{"compound": "magnesia", "system": "sodium replacing magnesium (Na_Mg), charge 0, spin 1/2, about Cs symmetry, nucleus: O with 6 Mg at 2.09 to 2.13 Å, 2.9 Å from the atom with the most spin, mean of 2 alike", "method": "HSE06", "remark": "HSE06, which gave the structure, may spread the hole too far; its structure isn't quite that of the measured centre", "a_iso(¹⁷O) [MHz]": -2.37, "axial component of the ¹⁷O hyperfine tensor, (A∥ − A_iso)/2 [MHz]": -7.47, "quadrupolar coupling constant χ of oxygen-17 [MHz]": -0.91, "quadrupole asymmetry parameter": 0.36, "Voronoi atomic spin population ρ [electrons]": 0.043, "l = 0 projected spin population in the atom's PAW sphere [electrons]": 0.001}
{"compound": "monoclinic hafnium dioxide", "system": "tin-nitrogen pair (Sn_Hf–N_O), charge 0, spin 1/2, on the O site with 3 Hf at a mean 2.08 Å, about C1 symmetry, nucleus: O with 3 Hf at 2.04 to 2.15 Å, 2.75 Å from the atom with the most spin", "method": "PBEsol on HSE06 geometries", "remark": "this charge is never the stable one", "a_iso(¹⁷O) [MHz]": -11.7, "axial component of the ¹⁷O hyperfine tensor, (A∥ − A_iso)/2 [MHz]": -8.27, "quadrupolar coupling constant χ of oxygen-17 [MHz]": 0.86, "Voronoi atomic spin population ρ [electrons]": 0.052}
{"compound": "anatase TiO2", "space_group": "I41/amd", "system": "vanadium (V, which isn't a vacancy) on Ti's site, charge 0, spin 1/2, about Cs symmetry, nucleus: O with 1 V at 1.87 Å and 2 Ti at 1.97 to 1.98 Å, 1.87 Å from the atom with the most spin", "method": "DD-PBE0 on HSE06 geometries", "a_iso(¹⁷O) [MHz]": 3.36, "axial component of the ¹⁷O hyperfine tensor, (A∥ − A_iso)/2 [MHz]": -3.84, "quadrupolar coupling constant χ of oxygen-17 [MHz]": 0.79, "Voronoi atomic spin population ρ [electrons]": -0.004}
{"compound": "quartz (silicon dioxide)", "space_group": "P3221, trigonal", "system": "copper-sulfur pair (Cu_i–S_O), charge 0, spin 1/2, about C1 symmetry, nucleus: O with 2 Si at 1.64 Å and 1 Cu at 2.15 Å, 2.15 Å from the atom with the most spin", "method": "PBEsol on HSE06 geometries", "remark": "this charge is never the stable one", "a_iso(¹⁷O) [MHz]": -18.0, "axial component of the ¹⁷O hyperfine tensor, (A∥ − A_iso)/2 [MHz]": -1.66, "quadrupolar coupling constant χ of oxygen-17 [MHz]": -4.47, "Voronoi atomic spin population ρ [electrons]": 0.018}
{"compound": "α-Al2O3", "space_group": "R-3c", "system": "Se on O's site, charge +1, spin 1/2, about C2 symmetry, nucleus: O with 4 Al at 1.89 to 2.05 Å, 2.72 Å from the atom with the most spin, mean of 2 alike", "method": "HSE06", "remark": "this charge is never the stable one", "a_iso(¹⁷O) [MHz]": -33.6, "axial component of the ¹⁷O hyperfine tensor, (A∥ − A_iso)/2 [MHz]": -13.1, "quadrupolar coupling constant χ of oxygen-17 [MHz]": 2.06, "quadrupole asymmetry parameter": 0.68, "Voronoi atomic spin population ρ [electrons]": 0.082, "l = 0 projected spin population in the atom's PAW sphere [electrons]": 0.004}
{"compound": "beta-gallia", "space_group": "C2/m, monoclinic", "system": "silver replacing gallium (Ag_Ga), charge -1, spin 1/2, on the Ga site with 6 O at a mean 2.00 Å, about C1 symmetry, nucleus: O with 2 Ga at 1.81 to 1.90 Å and 1 Ag at 2.15 Å, 2.15 Å from the atom with the most spin", "method": "DD-PBE0 on HSE06 geometries", "a_iso(¹⁷O) [MHz]": -46.9, "axial component of the ¹⁷O hyperfine tensor, (A∥ − A_iso)/2 [MHz]": -20.6, "quadrupolar coupling constant χ of oxygen-17 [MHz]": 4.75, "Voronoi atomic spin population ρ [electrons]": 0.118}
{"compound": "hexagonal La2O3", "space_group": "P-3m1", "system": "Cr on La's site, charge -2, spin 5/2, about C1 symmetry, nucleus: O with 1 Cr at 2.03 Å and 3 La at 2.35 to 2.43 Å, 2.03 Å from the atom with the most spin, mean of 2 alike", "method": "DD-PBE0 on HSE06 geometries", "remark": "this charge is never the stable one; the ground state is unsure", "a_iso(¹⁷O) [MHz]": 0.98, "axial component of the ¹⁷O hyperfine tensor, (A∥ − A_iso)/2 [MHz]": 1.11, "quadrupolar coupling constant χ of oxygen-17 [MHz]": -1.49, "Voronoi atomic spin population ρ [electrons]": 0.078}
{"compound": "baddeleyite (zirconium oxide)", "system": "niobium-fluorine pair (Nb_Zr–F_O), charge 0, spin 1, on the O site with 3 Zr at a mean 2.09 Å, about C1 symmetry, nucleus: O with 3 Zr at 2.13 to 2.25 Å and 1 Nb at 2.20 Å, 2.2 Å from the atom with the most spin", "method": "HSE06", "a_iso(¹⁷O) [MHz]": 0.38, "axial component of the ¹⁷O hyperfine tensor, (A∥ − A_iso)/2 [MHz]": -2.34, "quadrupolar coupling constant χ of oxygen-17 [MHz]": -0.77, "quadrupole asymmetry parameter": 0.57, "Voronoi atomic spin population ρ [electrons]": 0.061, "N_p↑ − N_p↓ in the atom's PAW sphere [electrons]": 0.013}
{"compound": "HfZrO4", "space_group": "Pc", "system": "N on O's site next to Ta on Hf's site, polar orthorhombic phase, Hf and Zr in alternate (001) planes, charge -1, spin 1/2, on the O site with 2 Hf and 2 Zr at a mean 2.19 Å, about C1 symmetry, nucleus: O with 1 Hf at 2.13 Å, 2 Zr at 2.13 to 2.19 Å and 1 Ta at 2.24 Å, 2.24 Å from the atom with the most spin", "method": "r2SCAN on HSE06 geometries", "remark": "in a test radical the isotropic part was over 25% off the all-electron value", "a_iso(¹⁷O) [MHz]": -3.93, "axial component of the ¹⁷O hyperfine tensor, (A∥ − A_iso)/2 [MHz]": -4.14}
{"compound": "tetragonal rutile stannic oxide", "system": "zinc replacing tin (Zn_Sn), charge +2, spin 2, about C2v symmetry, nucleus: O with 2 Sn at 2.16 Å and 1 Zn at 2.33 Å, with the most spin, mean of 2 alike", "method": "DD-PBE0 on HSE06 geometries", "remark": "a lower, rearranged state exists", "a_iso(¹⁷O) [MHz]": -12.2, "axial component of the ¹⁷O hyperfine tensor, (A∥ − A_iso)/2 [MHz]": -33.8, "quadrupolar coupling constant χ of oxygen-17 [MHz]": -14.3, "Voronoi atomic spin population ρ [electrons]": 0.934}
{"compound": "α-quartz germanium oxide", "space_group": "P3121, trigonal", "system": "phosphorus-aluminum pair (P_Ge–Al_Ge), charge +1, spin 1/2, about C1 symmetry, nucleus: O with 1 Al at 1.69 Å and 1 Ge at 1.72 Å, 2.73 Å from the atom with the most spin", "method": "PBEsol on HSE06 geometries", "remark": "HSE06, which gave the structure, may spread the hole too far", "a_iso(¹⁷O) [MHz]": -3.54, "axial component of the ¹⁷O hyperfine tensor, (A∥ − A_iso)/2 [MHz]": -19.3, "quadrupolar coupling constant χ of oxygen-17 [MHz]": -5.14, "Voronoi atomic spin population ρ [electrons]": 0.127}
{"compound": "ZrSiO4", "space_group": "I41/amd", "system": "N on O's site next to a vacancy of O, charge +2, spin 1/2, about Cs symmetry, nucleus: O with 1 Si at 1.63 Å and 2 Zr at 2.15 to 2.21 Å, 2.97 Å from the atom with the most spin, mean of 2 alike", "method": "r2SCAN on HSE06 geometries", "remark": "in a test radical the isotropic part was over 25% off the all-electron value", "a_iso(¹⁷O) [MHz]": -1.67, "axial component of the ¹⁷O hyperfine tensor, (A∥ − A_iso)/2 [MHz]": -1.33}